1T-VTe2 (+3% [0001] uniaxial strain) was studied in LDA (VWN), where its computed electronic band gap equals 0.00 eV.